According to r2SCAN, monoclinic CsGaSe2 (space group C2/c) has a hole conductivity effective mass (directional harmonic mean) of 1.538 m_e.
At the TPSS level, tetragonal YBiSb4O8BrCl (space group I4mm) shows a hole conductivity effective mass (directional harmonic mean) of 0.748 m_e and a mixing enthalpy with respect to I4/mmm Bi2Sb4O8BrCl and I4/mmm Y2Sb4O8BrCl of 2.629 meV/atom.
At the SCAN+rVV10 level, rhombohedral Cd2Al3InO8 (space group R-3m) shows a hole conductivity effective mass (directional harmonic mean) of 1.725 m_e and a mixing enthalpy with respect to Fd-3m CdIn2O4 and Fd-3m CdAl2O4 of 17.87 meV/atom.
According to PBEsol, Al3GaSb3As (space group R3m) (remark: doubtful: the gap is so narrow that the bands may be inverted) has a hole conductivity effective mass (directional harmonic mean) of 0.179 m_e.
According to SG4, hexagonal RbZnP (space group P-6m2) has a hole conductivity effective mass (directional harmonic mean) of 0.235 m_e.
According to r2SCAN, monoclinic Zn3HgS2Se2 (space group C2) has a hole conductivity effective mass (directional harmonic mean) of 0.291 m_e.
At the r2SCAN level, SrCa2Mg3O6 (space group C2/m) shows a hole conductivity effective mass (directional harmonic mean) of 0.927 m_e and a mixing enthalpy with respect to C2/m SrCa5O6 and C2/m SrMg5O6 of 62.76 meV/atom.
According to r2SCAN, triclinic YBi2ScO6 (space group P1) (remark: doubtful) has a hole conductivity effective mass (directional harmonic mean) of 2.693 m_e.
At the HSE06 level, triclinic ZnGa2S2Te2 (space group P1) shows a hole conductivity effective mass (directional harmonic mean) of 0.581 m_e.
At the r²SCAN+D3(BJ)-ATM level, monoclinic MgLa2PtO6 (space group P2_1/c) shows a hole conductivity effective mass (directional harmonic mean) of 2.036 m_e.
At the vdW-DF level, an isolated sheet of monoclinic ZrSSe (space group P2/m) (1L) shows a hole conductivity effective mass (directional harmonic mean) of 0.194 m_e.
At the PBEsol level, orthorhombic PbCd3Se2Te2 (space group Amm2) shows a hole conductivity effective mass (directional harmonic mean) of 0.589 m_e, a G_Hill of 13.02 GPa, a Hill-averaged Young's modulus of 35.19 GPa, a Poisson's ratio (Hill) of 0.351 and a longitudinal wave velocity of the polycrystalline aggregate of 3.004 km/s.